Within r2SCAN+rVV10, Pd$_3$Te$_2$(110)/RbLuS$_2$(0001) is found to have a minimum atom–atom distance between film and substrate of 3.36 angstrom and an interfacial dipole of 3.43 eV.
cubic C(111)/B$_2$O$_3$(01$\bar{1}$1) was studied in r2SCAN+rVV10, where its minimum atom–atom distance between film and substrate equals 1.40 angstrom.
the Ge/Si(110) heterojunction with Sb on an interfacial Ge or Si site (1.59×10¹⁴ per cm²) was studied in DFT-r2SCAN, where its solute energy relative to the main interface site (Ge site, second atomic layer on the Ge side) equals 0.00 eV and its substitutional impurity energy in the bulk of the germanium, referenced to the principal interfacial site equals -0.01 eV.
Within r2SCAN+rVV10, trigonal La$_2$O$_3$(01$\bar{1}$1)/Sb$_2$Te$_3$(0001) is found to have a work of separation W$_{sep}$ of 0.36 J/m2, a minimum atom–atom distance between film and substrate of 3.07 angstrom and an interfacial dipole of -0.30 eV.
AlInAs$_2$(112) [zincblende (110)] on a ZnSnP$_2$(110) substrate, coincidence cell 4 was studied in r2SCAN+rVV10 with dielectric-dependent hybrid r2SCAN band edges (remark: not checked against measurements), where its valence band step from ZnSnP$_2$ to AlInAs$_2$ equals 0.15 eV and its conduction band step from ZnSnP$_2$ to AlInAs$_2$ equals -0.04 eV.
Within r2SCAN with hybrid band edges, the a-Zr$_{0.6}$Zn$_{0.4}$O$_{1.6}$/GaN interface (remark: a learned potential made the glass; this method failed a lab check: barrier for electrons) is found to have a conduction band offset (Zr$_{0.6}$Zn$_{0.4}$O$_{1.6}$ minus GaN) of 1.259 eV.
YOF(0001)/Ni(111) was studied in r2SCAN+rVV10 (remark: this method missed its lab check), where its zero-frequency relative permittivity of the film's bulk crystal in the out-of-plane direction equals 11.3 and its bulk high-frequency dielectric constant of the film material along the film normal equals 3.11.
Within DFT-r2SCAN, Y_Ti at the C49-TiSi$_2$(021)/Si(110) interface (1.19×10¹⁴ per cm²) (remark: the contact is strongly strained; an idealized interface; this method failed its lab check) is found to have a substitutional impurity energy in the bulk of the silicon, referenced to the principal interfacial site of 4.81 eV, a relative energy of the substitutional impurity on the Ti site in the third atomic layer of C49-TiSi$_2$, referenced to the main interface site of 0.00 eV and a substitutional impurity energy on the Ti site in bulk C49-TiSi$_2$, relative to the main interface site of 1.80 eV.